DFT results

## BiPd2Sb (P-6m2), wavelength: 633, thickness: 10
PBEsol, from the optical spectrum results
free-carrier plasma energy: 6.83 eV